Calculated properties

We ran PBEsol on NbNiSn (No. 194) and found that its density of states N(E) averaged over approximately EF ± 0.2 eV is 0.835 states/eV per atom, its shear modulus (VRH average) is 64.85 GPa, its Young's modulus E in the Hill approximation is 173.1 GPa, its C11 is 259.6 GPa, its C12 is 163.5 GPa and its C13 is 119.1 GPa.
When BiAuOSe (No. 67) is calculated with LDA (VWN), the density of states N(E) averaged over approximately EF ± 0.2 eV is 0.033 states/eV per atom.
We ran HSE06 on Ti5Pd (No. 65) (+1% uniaxial strain along [100]) and found that its density of states N(E) averaged over approximately EF ± 0.2 eV is 0.839 states/eV per atom, its ΔE vs. the undeformed cell is 0.495 meV/atom and its axial stress under uniaxial loading (tensile positive) is 1.198 GPa.
We ran PBEsol on ScHf3N4 (No. 221) and found that its density of states N(E) averaged over approximately EF ± 0.2 eV is 0.270 states/eV per atom.
When Ti2Mo2C3 (C2/m) is calculated with SG4, the density of states N(E) averaged over approximately EF ± 0.2 eV is 0.365 states/eV per atom.
We ran WC on Ba2CuZn (R3m) (at 4.5 GPa) and found that its density of states N(E) averaged over approximately EF ± 0.2 eV is 0.877 states/eV per atom and its Fermi velocity averaged over the Fermi surface is 3.485 10⁵ m/s.
When VCuAl (No. 107) is calculated with HSE06, the density of states N(E) averaged over approximately EF ± 0.2 eV is 0.388 states/eV per atom and the Fermi velocity averaged over the Fermi surface is 4.576 10⁵ m/s.
When WMo (No. 11) is calculated with HSE06, the density of states N(E) averaged over approximately EF ± 0.2 eV is 0.396 states/eV per atom and the Fermi velocity averaged over the Fermi surface is 8.322 10⁵ m/s.
We ran HSE06 on NiAs-type SnCu (No. 194) (remark: doubtful: the k-mesh, or the interpolation on it, may be too coarse) and found that its density of states N(E) averaged over approximately EF ± 0.2 eV is 0.266 states/eV per atom and its Fermi velocity averaged over the Fermi surface is 13.38 10⁵ m/s.
When ZrMoSiGe (No. 25) (on the lattice of TiMoSiGe) is calculated with r2SCAN, the density of states N(E) averaged over approximately EF ± 0.2 eV is 0.525 states/eV per atom.
We ran r2SCAN+rVV10 on ZrTaSnS6 (P3m1) (at 1 GPa) and found that its density of states N(E) averaged over approximately EF ± 0.2 eV is 0.274 states/eV per atom.
We ran r2SCAN on InGa (No. 63) and found that its density of states N(E) averaged over approximately EF ± 0.2 eV is 0.388 states/eV per atom and its Fermi velocity averaged over the Fermi surface is 12.19 10⁵ m/s.
We ran r2SCAN on CaScSe2 (No. 123) (on the lattice of CaYSe2) and found that its density of states N(E) averaged over approximately EF ± 0.2 eV is 0.484 states/eV per atom and its Fermi velocity averaged over the Fermi surface is 4.912 10⁵ m/s.
When TaCo2In (No. 225) (on the lattice of TaRu2In) is calculated with HSE12s, the density of states N(E) averaged over approximately EF ± 0.2 eV is 0.371 states/eV per atom, the DOS spin polarization near EF is -26.54 % and the highest spin magnetic moment among all atomic sites is 1.901 Bohr magnetons.
We ran HSE06 on AlRuGa (Pmmm) and found that its density of states N(E) averaged over approximately EF ± 0.2 eV is 0.277 states/eV per atom, its Fermi velocity averaged over the Fermi surface is 10.30 10⁵ m/s, its shear modulus (VRH average) is 79.66 GPa, its Young's modulus E in the Hill approximation is 202.5 GPa, its Poisson's ratio (Voigt–Reuss–Hill average) is 0.271 and its longitudinal sound velocity vl (polycrystalline) is 6.193 km/s.
We ran mBEEF on HfCu3S4 (No. 215) and found that its density of states N(E) averaged over approximately EF ± 0.2 eV is 1.083 states/eV per atom.